{"compound": "alpha-V2O5", "space_group": "Pmmn", "system": "Sn substituting for V, 12.5% Sn", "observed": "undoped V2O5 (Pmmn): band gap 2.35 eV", "method": "DFT (r2SCAN)", "remark": "doubtful", "computed max. energy gap near E_F [eV]": 1.550}
{"compound": "HfTa2C3", "space_group": "P-3m1", "system": "(10-10) surface, 11.1 Å film", "method": "DFT-PBE", "electronic density of states near the Fermi level (within about 0.2 eV) [states/eV per atom]": 0.294}
{"compound": "CuVOTe(100) surface", "space_group": "P4/nmm, #129", "system": "3.6 Å thick film", "method": "DFT-PBEsol", "computed band-gap energy [eV]": 0.00}
{"compound": "VOCl", "space_group": "Pmmn, #59", "system": "neutral argon interstitial defect, biaxial ε_∥ = +1.5% on (001), 24 atoms/cell", "method": "LDA+U", "total spin magnetic moment of the cell [Bohr magnetons]": 16, "largest atomic spin magnetic moment [Bohr magnetons]": 1.985}